Simulation summary

aqueous cleavage of the Hf-O bond of Hf(OH)3-OAl(OH)2(H2O) (a cluster model of doped or mixed HfO2) by OH⁻, 3 extra explicit H2O, [etchant] = 1 M, hydrolysis pathway by ωB97M-V/SMD//B3LYP-D4 (remark: this method missed its lab check; the metal has fewer neighbors than in many solids, so may react far more easily than its film; the metal may hold too few waters; ωB97M-V's barriers on metals are below measured ones; forms with a further bridge, which can be much lower, were left out) => gas-phase electronic contribution to ΔG‡ at 25 °C 78.5 kJ mol⁻¹, solvation part of ΔG_act (continuum model, T = 25 °C) -32.3 kJ mol⁻¹, ZPE contribution to ΔG‡ at 25 °C -1.6 kJ mol⁻¹, thermal enthalpy term in the activation free energy at 25 °C -2.6 kJ mol⁻¹, entropy correction (-TΔS) to the Gibbs activation energy at 25 °C 4.6 kJ mol⁻¹
reaction of H3PO4 with Si(CH3)2(NH2)–NHSiH3 (model compound for SiCN) that cleaves the Si–N linkage in aqueous solution, associative attack at 1 molar etchant, with 3 more water molecules included explicitly by ωB97M-V/SMD//B3LYP-D4 (remark: this method missed its lab check; ωB97M-V's Si-N barriers are far below those from measured etch rates) => gas-phase electronic contribution to ΔG‡ at 25 °C 103.1 kJ mol⁻¹, solvation part of ΔG_act (continuum model, T = 25 °C) -82.2 kJ mol⁻¹, ZPE contribution to ΔG‡ at 25 °C 3.7 kJ mol⁻¹, thermal enthalpy term in the activation free energy at 25 °C -3.1 kJ mol⁻¹, entropy correction (-TΔS) to the Gibbs activation energy at 25 °C 6.7 kJ mol⁻¹
aqueous cleavage of the Si-O bond of Si(OSi(OH)3)2F-OSi(OH)3 (a cluster model of SiO2) by OH⁻, associative attack at 1 molar etchant, with 3 more water molecules included explicitly by ωB97M-V/SMD//B3LYP-D4 (remark: this method missed its lab check) => gas-phase electronic contribution to ΔG‡ at 25 °C 37.4 kJ mol⁻¹, solvation part of ΔG_act (continuum model, T = 25 °C) 17.5 kJ mol⁻¹, ZPE contribution to ΔG‡ at 25 °C -4.1 kJ mol⁻¹, thermal enthalpy term in the activation free energy at 25 °C -3.1 kJ mol⁻¹, entropy correction (-TΔS) to the Gibbs activation energy at 25 °C 8.8 kJ mol⁻¹
the aqueous cleavage of the Ge-O bond of Ge(OH)3-OSiH3 (a cluster model of SiGe's oxide) by HBr, 3 further explicit waters, etchant at 1 mol/L, its parts already together, associative path by ωB97M-V/SMD//B3LYP-D4 (remark: this method missed its lab check) => gas-phase electronic contribution to ΔG‡ at 25 °C -120.4 kJ mol⁻¹, solvation part of ΔG_act (continuum model, T = 25 °C) 101.2 kJ mol⁻¹, ZPE contribution to ΔG‡ at 25 °C 7.5 kJ mol⁻¹, thermal enthalpy term in the activation free energy at 25 °C 1.8 kJ mol⁻¹, entropy correction (-TΔS) to the Gibbs activation energy at 25 °C 53.3 kJ mol⁻¹
aqueous cleavage of the In-O bond of In(OH)2(H2O)-OSn(OH)3 (a cluster model of an oxide of In, Ga, Zn or Sn, such as IGZO or ITO) by H3PO4, with 3 extra explicit water molecules and 1 M etchant, route where the new group first attaches to the metal by ωB97M-V/SMD//B3LYP-D4 (remark: this method missed its lab check; the metal has fewer neighbors than in many solids, so may react far more easily than its film; the metal may hold too few waters; ωB97M-V's barriers on metals are below measured ones; forms with a further bridge, which can be much lower, were left out) => gas-phase electronic contribution to ΔG‡ at 25 °C -151.0 kJ mol⁻¹, solvation part of ΔG_act (continuum model, T = 25 °C) 190.8 kJ mol⁻¹, ZPE contribution to ΔG‡ at 25 °C 0.3 kJ mol⁻¹, thermal enthalpy term in the activation free energy at 25 °C -3.4 kJ mol⁻¹, entropy correction (-TΔS) to the Gibbs activation energy at 25 °C 6.2 kJ mol⁻¹
Si–Si bond-breaking reaction between HF2⁻ and SiH(GeH3)2-SiH3, a cluster model for SiGe, in water, associative attack at 1 molar etchant, with 3 more water molecules included explicitly by ωB97M-V/SMD//B3LYP-D4 (remark: this method missed its lab check) => gas-phase electronic contribution to ΔG‡ at 25 °C 29.9 kJ mol⁻¹, solvation part of ΔG_act (continuum model, T = 25 °C) 38.0 kJ mol⁻¹, ZPE contribution to ΔG‡ at 25 °C -5.4 kJ mol⁻¹, thermal enthalpy term in the activation free energy at 25 °C 1.2 kJ mol⁻¹, entropy correction (-TΔS) to the Gibbs activation energy at 25 °C 49.9 kJ mol⁻¹
Si-Si oxidation in the SiH2(OH)-SiH2OH silicon cluster model by H2O2(aq), microsolvated by 3 additional H2O, c(etchant) = 1 mol/L, oxidation in multiple steps by ωB97M-V/SMD//B3LYP-D4 (remark: this method missed its lab check) => gas-phase electronic contribution to ΔG‡ at 25 °C 9.5 kJ mol⁻¹, solvation part of ΔG_act (continuum model, T = 25 °C) 29.8 kJ mol⁻¹, ZPE contribution to ΔG‡ at 25 °C 1.6 kJ mol⁻¹, thermal enthalpy term in the activation free energy at 25 °C 1.7 kJ mol⁻¹, entropy correction (-TΔS) to the Gibbs activation energy at 25 °C 45.9 kJ mol⁻¹
the aqueous cleavage of the Ga-As bond of Ga(OH)2(H2O)-AsH2 (a cluster model of GaAs) by HF2⁻, 3 further explicit waters, etchant at 1 mol/L, a path on which the metal first binds the new group by ωB97M-V/SMD//B3LYP-D4 (remark: this method missed its lab check; the metal has fewer neighbors than in many solids, so may react far more easily than its film; the metal may hold too few waters; ωB97M-V's barriers on metals are below measured ones) => gas-phase electronic contribution to ΔG‡ at 25 °C 172.8 kJ mol⁻¹, solvation part of ΔG_act (continuum model, T = 25 °C) -66.8 kJ mol⁻¹, ZPE contribution to ΔG‡ at 25 °C -17.8 kJ mol⁻¹, thermal enthalpy term in the activation free energy at 25 °C -0.3 kJ mol⁻¹, entropy correction (-TΔS) to the Gibbs activation energy at 25 °C -0.7 kJ mol⁻¹
cleavage of the Hf–O bond by aqueous F⁻ in the Hf(OH)3-OHf(OH)3 cluster model of HfO2, no further explicit waters, etchant at 1 mol/L, a path on which the metal first binds the new group by ωB97M-V/SMD//B3LYP-D4 (remark: this method missed its lab check; the metal has fewer neighbors than in many solids, so may react far more easily than its film; the metal may hold too few waters; with so few waters the separated reactants lie too high, so the etchant seems too reactive; ωB97M-V's barriers on metals are below measured ones; forms with a further bridge, which can be much lower, were left out) => gas-phase electronic contribution to ΔG‡ at 25 °C 123.3 kJ mol⁻¹, solvation part of ΔG_act (continuum model, T = 25 °C) -4.8 kJ mol⁻¹, ZPE contribution to ΔG‡ at 25 °C -6.8 kJ mol⁻¹, thermal enthalpy term in the activation free energy at 25 °C -3.3 kJ mol⁻¹, entropy correction (-TΔS) to the Gibbs activation energy at 25 °C 5.2 kJ mol⁻¹
aqueous cleavage of the Si-O bond of Si(OH)F2-OSiH3 (a cluster model of SiO2) by water (helped by acetic acid), associative attack at 1 molar etchant, with 3 more water molecules included explicitly by ωB97M-V/SMD//B3LYP-D4 (remark: this method missed its lab check) => gas-phase electronic contribution to ΔG‡ at 25 °C 27.0 kJ mol⁻¹, solvation part of ΔG_act (continuum model, T = 25 °C) -46.7 kJ mol⁻¹, ZPE contribution to ΔG‡ at 25 °C 2.3 kJ mol⁻¹, thermal enthalpy term in the activation free energy at 25 °C -2.7 kJ mol⁻¹, entropy correction (-TΔS) to the Gibbs activation energy at 25 °C 59.7 kJ mol⁻¹
reaction of H3PO4 with Ga(OH)2(H2O)–AsH2 (model compound for GaAs) that cleaves the Ga–As linkage in aqueous solution, with 4 extra explicit water molecules and 1 M etchant, route where the new group first attaches to the metal by ωB97M-V/SMD//B3LYP-D4 (remark: this method missed its lab check; the metal has fewer neighbors than in many solids, so may react far more easily than its film; the metal may hold too few waters; ωB97M-V's barriers on metals are below measured ones) => gas-phase electronic contribution to ΔG‡ at 25 °C 170.0 kJ mol⁻¹, solvation part of ΔG_act (continuum model, T = 25 °C) -79.9 kJ mol⁻¹, ZPE contribution to ΔG‡ at 25 °C -11.3 kJ mol⁻¹, thermal enthalpy term in the activation free energy at 25 °C -2.0 kJ mol⁻¹, entropy correction (-TΔS) to the Gibbs activation energy at 25 °C 4.7 kJ mol⁻¹
aqueous-phase In–O bond scission via O-attack of NH2OH on the In2O3 model cluster In(OH)2(H2O)-OIn(OH)2(H2O), with 3 extra explicit water molecules and 1 M etchant, route where the new group first attaches to the metal by ωB97M-V/SMD//B3LYP-D4 (remark: this method missed its lab check; the metal has fewer neighbors than in many solids, so may react far more easily than its film; the metal may hold too few waters; ωB97M-V's barriers on metals are below measured ones; forms with a further bridge, which can be much lower, were left out) => gas-phase electronic contribution to ΔG‡ at 25 °C 93.7 kJ mol⁻¹, solvation part of ΔG_act (continuum model, T = 25 °C) -39.7 kJ mol⁻¹, ZPE contribution to ΔG‡ at 25 °C -4.2 kJ mol⁻¹, thermal enthalpy term in the activation free energy at 25 °C -0.6 kJ mol⁻¹, entropy correction (-TΔS) to the Gibbs activation energy at 25 °C 0.3 kJ mol⁻¹
Si–H bond cleavage in the silicon cluster model Si(SiH3)2(OH)-H by HF2⁻ in aqueous solution, associative attack at 1 molar etchant, with 3 more water molecules included explicitly by ωB97M-V/SMD//B3LYP-D4 (remark: this method missed its lab check) => gas-phase electronic contribution to ΔG‡ at 25 °C -69.0 kJ mol⁻¹, solvation part of ΔG_act (continuum model, T = 25 °C) 53.9 kJ mol⁻¹, ZPE contribution to ΔG‡ at 25 °C 11.6 kJ mol⁻¹, thermal enthalpy term in the activation free energy at 25 °C -1.6 kJ mol⁻¹, entropy correction (-TΔS) to the Gibbs activation energy at 25 °C 55.9 kJ mol⁻¹
the aqueous cleavage of the Si-O bond of Si(CH=CH2)(OH)2-OSiH3 (a cluster model of a low-k film or a silane's monolayer) by water, 3 further explicit waters, in pure water, associative path by ωB97M-V/SMD//B3LYP-D4 (remark: this method missed its lab check) => gas-phase electronic contribution to ΔG‡ at 25 °C 21.5 kJ mol⁻¹, solvation part of ΔG_act (continuum model, T = 25 °C) 9.7 kJ mol⁻¹, ZPE contribution to ΔG‡ at 25 °C 15.4 kJ mol⁻¹, thermal enthalpy term in the activation free energy at 25 °C -6.6 kJ mol⁻¹, entropy correction (-TΔS) to the Gibbs activation energy at 25 °C 59.2 kJ mol⁻¹
aqueous cleavage of the Si-C bond of Si(OH)3-CH=CH2 (a cluster model of a low-k film, as made or after a plasma) by HF2⁻, associative attack at 1 molar etchant, with 3 more water molecules included explicitly by ωB97M-V/SMD//B3LYP-D4 (remark: this method missed its lab check) => gas-phase electronic contribution to ΔG‡ at 25 °C 15.9 kJ mol⁻¹, solvation part of ΔG_act (continuum model, T = 25 °C) 42.3 kJ mol⁻¹, ZPE contribution to ΔG‡ at 25 °C 6.7 kJ mol⁻¹, thermal enthalpy term in the activation free energy at 25 °C -1.3 kJ mol⁻¹, entropy correction (-TΔS) to the Gibbs activation energy at 25 °C 56.3 kJ mol⁻¹
Si-F cleavage by OH⁻(aq) in Si(OH)2F-F, associative attack at 1 molar etchant, with 3 more water molecules included explicitly by ωB97M-V/SMD//B3LYP-D4 (remark: this method missed its lab check) => gas-phase electronic contribution to ΔG‡ at 25 °C 59.2 kJ mol⁻¹, solvation part of ΔG_act (continuum model, T = 25 °C) -6.4 kJ mol⁻¹, ZPE contribution to ΔG‡ at 25 °C -5.0 kJ mol⁻¹, thermal enthalpy term in the activation free energy at 25 °C -4.7 kJ mol⁻¹, entropy correction (-TΔS) to the Gibbs activation energy at 25 °C 11.0 kJ mol⁻¹
aqueous-phase Ge–H bond cleavage by H2O in a GeH(GeH3)2–H cluster representing germanium, direct mechanism in pure water, no adduct, 3 extra explicit H2O by ωB97M-V/SMD//B3LYP-D4 (remark: this method missed its lab check; ωB97M-V's barriers for Ge and SiGe are far above those from measured etch rates) => gas-phase electronic contribution to ΔG‡ at 25 °C 185.4 kJ mol⁻¹, solvation part of ΔG_act (continuum model, T = 25 °C) -34.9 kJ mol⁻¹, ZPE contribution to ΔG‡ at 25 °C -7.7 kJ mol⁻¹, thermal enthalpy term in the activation free energy at 25 °C -2.0 kJ mol⁻¹, entropy correction (-TΔS) to the Gibbs activation energy at 25 °C 48.4 kJ mol⁻¹
silicon nitride wet-etch step in which aqueous F⁻ with NH4⁺ breaks the Si-N bond of the model cluster SiF3-N(SiH3)2, with 3 extra water molecules treated explicitly, 1 mol L⁻¹ preassembled etchant, via an associative pathway by ωB97M-V/SMD//B3LYP-D4 (remark: this method missed its lab check; ωB97M-V's Si-N barriers are far below those from measured etch rates) => gas-phase electronic contribution to ΔG‡ at 25 °C 23.1 kJ mol⁻¹, solvation part of ΔG_act (continuum model, T = 25 °C) 19.7 kJ mol⁻¹, ZPE contribution to ΔG‡ at 25 °C -10.0 kJ mol⁻¹, thermal enthalpy term in the activation free energy at 25 °C -4.9 kJ mol⁻¹, entropy correction (-TΔS) to the Gibbs activation energy at 25 °C 11.6 kJ mol⁻¹
the aqueous cleavage of the W-O bond of WO2(OH)-OWO2OH (a cluster model of WO3) by OH⁻, 2 further explicit waters, etchant at 1 mol/L, hydrolysis by ωB97M-V/SMD//B3LYP-D4 (remark: this method missed its lab check; the metal has fewer neighbors than in many solids, so may react far more easily than its film; the metal may hold too few waters; ωB97M-V's barriers on metals are below measured ones; forms with a further bridge, which can be much lower, were left out) => gas-phase electronic contribution to ΔG‡ at 25 °C -5.6 kJ mol⁻¹, solvation part of ΔG_act (continuum model, T = 25 °C) 27.6 kJ mol⁻¹, ZPE contribution to ΔG‡ at 25 °C -8.2 kJ mol⁻¹, thermal enthalpy term in the activation free energy at 25 °C 0.5 kJ mol⁻¹, entropy correction (-TΔS) to the Gibbs activation energy at 25 °C -1.6 kJ mol⁻¹
oxidation of the Si–Ge bond in the SiGe cluster model SiH2(GeH3)-GeH3 by ClO⁻ in water, microsolvated by 3 additional H2O, c(etchant) = 1 mol/L, oxidation in multiple steps by ωB97M-V/SMD//B3LYP-D4 (remark: this method missed its lab check; ωB97M-V's barriers for Ge and SiGe are far above those from measured etch rates) => gas-phase electronic contribution to ΔG‡ at 25 °C -64.5 kJ mol⁻¹, solvation part of ΔG_act (continuum model, T = 25 °C) 62.7 kJ mol⁻¹, ZPE contribution to ΔG‡ at 25 °C 7.3 kJ mol⁻¹, thermal enthalpy term in the activation free energy at 25 °C -0.4 kJ mol⁻¹, entropy correction (-TΔS) to the Gibbs activation energy at 25 °C 55.3 kJ mol⁻¹
Si–N bond-breaking reaction between H3PO4 and Si(OH)3-NH2 (silicon nitride in the cluster approximation) under aqueous conditions, 1 further explicit water, etchant at 1 mol/L, associative path by ωB97M-V/SMD//B3LYP-D4 (remark: this method missed its lab check; ωB97M-V's Si-N barriers are far below those from measured etch rates) => gas-phase electronic contribution to ΔG‡ at 25 °C 55.4 kJ mol⁻¹, solvation part of ΔG_act (continuum model, T = 25 °C) -12.3 kJ mol⁻¹, ZPE contribution to ΔG‡ at 25 °C -13.7 kJ mol⁻¹, thermal enthalpy term in the activation free energy at 25 °C 2.7 kJ mol⁻¹, entropy correction (-TΔS) to the Gibbs activation energy at 25 °C -6.3 kJ mol⁻¹
the aqueous cleavage of the Si-O bond of Si(OSiH3)3-OH (a cluster model of SiO2) by OH⁻, 3 further explicit waters, etchant at 1 mol/L, associative path by ωB97M-V/SMD//B3LYP-D4 (remark: this method missed its lab check) => gas-phase electronic contribution to ΔG‡ at 25 °C 35.6 kJ mol⁻¹, solvation part of ΔG_act (continuum model, T = 25 °C) 25.1 kJ mol⁻¹, ZPE contribution to ΔG‡ at 25 °C -1.0 kJ mol⁻¹, thermal enthalpy term in the activation free energy at 25 °C -8.5 kJ mol⁻¹, entropy correction (-TΔS) to the Gibbs activation energy at 25 °C 20.3 kJ mol⁻¹
reaction of H3O⁺(aq) with the SiO2 model cluster Si(OH)2F-OSiH3 that hydrolyzes the Si–O bond, associative attack at 1 molar etchant, with 6 more water molecules included explicitly by ωB97M-V/SMD//B3LYP-D4 (remark: this method missed its lab check; probably too high, as the hydronium must stay beside the bond) => gas-phase electronic contribution to ΔG‡ at 25 °C 27.8 kJ mol⁻¹, solvation part of ΔG_act (continuum model, T = 25 °C) -46.1 kJ mol⁻¹, ZPE contribution to ΔG‡ at 25 °C 19.6 kJ mol⁻¹, thermal enthalpy term in the activation free energy at 25 °C -6.9 kJ mol⁻¹, entropy correction (-TΔS) to the Gibbs activation energy at 25 °C 69.8 kJ mol⁻¹
aqueous cleavage of the Ti-N bond of Ti(OOH)(OH)2-NHTi(OH)3 (a cluster model of titanium nitride in peroxide) by F⁻, with 3 extra explicit water molecules and 1 M etchant, route where the new group first attaches to the metal by ωB97M-V/SMD//B3LYP-D4 (remark: this method missed its lab check; the metal has fewer neighbors than in many solids, so may react far more easily than its film; the metal may hold too few waters; ωB97M-V's barriers on metals are below measured ones; forms with a further bridge, which can be much lower, were left out) => gas-phase electronic contribution to ΔG‡ at 25 °C -168.2 kJ mol⁻¹, solvation part of ΔG_act (continuum model, T = 25 °C) 96.5 kJ mol⁻¹, ZPE contribution to ΔG‡ at 25 °C 32.7 kJ mol⁻¹, thermal enthalpy term in the activation free energy at 25 °C -12.1 kJ mol⁻¹, entropy correction (-TΔS) to the Gibbs activation energy at 25 °C 84.2 kJ mol⁻¹